compound  system  functional  remark  result
gaseous In(acac)3  name: tris(acetylacetonato)indium  r²SCAN-D4//ωB97X-D3(BJ)  not checked against measurements  IE_v 7.48 eV; IE_ad 7.47 eV; EA_ad 0.37 eV; anion vertical electron detachment energy (VEDE) 0.81 eV
gaseous SbH2(vinyl)  name: dihydrido(vinyl)antimony  r²SCAN-D4//ωB97X-D3(BJ)  not checked against measurements  IE_v 9.20 eV; adiabatic IE with rearrangement upon ionization 7.41 eV
gaseous SiCl2(NH2)  name: amidodichlorosilicon  ωB97M-V//ωB97X-D3(BJ)  not checked against measurements  IE_v 8.15 eV; IE_ad 6.88 eV; electron affinity at the fixed neutral geometry 1.21 eV; EA_ad 2.34 eV; anion vertical electron detachment energy (VEDE) 3.32 eV
gaseous RuCl3Br  name: bromotrichlororuthenium  CCSD(T)//ωB97X-D3(BJ)  not checked against measurements; a ground state's spin is unsure  IE_v 9.40 eV; IE_ad 9.42 eV; electron affinity at the fixed neutral geometry 2.94 eV; EA_ad 4.16 eV
gaseous CHF2CN  name: difluoroacetonitrile  ωB97M-V//ωB97X-D3(BJ)  -  IE_v 13.54 eV; IE_ad 13.00 eV
gaseous PbMe  name: methyllead  r²SCAN-D4//ωB97X-D3(BJ)  not checked against measurements  IE_v 6.86 eV; IE_ad 6.85 eV; electron affinity at the fixed neutral geometry 0.73 eV; EA_ad 0.78 eV; anion vertical electron detachment energy (VEDE) 0.80 eV
gaseous Ga(AsH3)  name: (arsine)gallium  B2GP-PLYP-D3(BJ)//ωB97X-D3(BJ)  not checked against measurements  IE_v 5.44 eV; IE_ad 5.35 eV; electron affinity at the fixed neutral geometry 0.20 eV; EA_ad 0.34 eV; anion vertical electron detachment energy (VEDE) 0.38 eV
gaseous BH(OH)  name: hydrido(hydroxo)boron  ωB97M-V//ωB97X-D3(BJ)  not checked against measurements  IE_v 8.28 eV; IE_ad 6.82 eV; EA_ad 0.13 eV; anion vertical electron detachment energy (VEDE) 0.41 eV
gaseous InCl2  name: indium dichloride  r²SCAN-D4//ωB97X-D3(BJ)  not checked against measurements  IE_v 9.17 eV; IE_ad 8.24 eV; electron affinity at the fixed neutral geometry 2.59 eV; EA_ad 3.20 eV; anion vertical electron detachment energy (VEDE) 3.57 eV
gaseous ZrF(OH)3  name: fluorotrihydroxozirconium  B2GP-PLYP-D3(BJ)//ωB97X-D3(BJ)  not checked against measurements  IE_v 11.40 eV; IE_ad 10.88 eV
gaseous SiH3(SiMe3)  name: (trimethylsilyl)silane  B2GP-PLYP-D3(BJ)//ωB97X-D3(BJ)  -  IE_v 9.47 eV; IE_ad 8.48 eV
gaseous TeO(OH)2  name: dihydroxooxotellurium  PBE0-D3(BJ)//ωB97X-D3(BJ)  not checked against measurements  IE_v 10.31 eV; IE_ad 9.90 eV; EA_ad 1.19 eV; anion vertical electron detachment energy (VEDE) 2.77 eV
gaseous Lu(OH)2  name: dihydroxolutetium  r²SCAN-D4//ωB97X-D3(BJ)  not checked against measurements  IE_v 6.20 eV; IE_ad 6.09 eV; electron affinity at the fixed neutral geometry 0.68 eV; EA_ad 0.73 eV; anion vertical electron detachment energy (VEDE) 0.76 eV
gaseous IrOCl2  name: dichlorooxoiridium  B2GP-PLYP-D3(BJ)//ωB97X-D3(BJ)  not checked against measurements  IE_v 9.49 eV; IE_ad 9.45 eV; EA_ad 2.71 eV
gaseous Cu(CO)  name: carbonylcopper  r²SCAN-D4//ωB97X-D3(BJ)  not checked against measurements  IE_v 7.36 eV; IE_ad 7.07 eV; electron affinity at the fixed neutral geometry 0.78 eV
gaseous BBr3(SMe2)  name: tribromo(dimethyl sulfide)boron  B2GP-PLYP-D3(BJ)//ωB97X-D3(BJ)  not checked against measurements  IE_v 9.38 eV; adiabatic electron affinity (anion is a weakly bound complex of fragments) 0.99 eV; VDE (anion optimizes to a loose complex of fragments) 4.45 eV